Within TASK, SnGeO4 (I-4m2) (-0.8% biaxial strain in the (001) plane) is found to have a calculated lowest direct bandgap of 3.540 eV.

MgSb<sub>2</sub>Sr<sub>2</sub> (Cmc2<sub>1</sub>) ([001] axis strained uniaxially by -0.8%) was studied in r2SCAN, where its elastic strain energy equals 0.189 meV per atom and its uniaxial normal stress (compression negative) equals -0.224 GPa.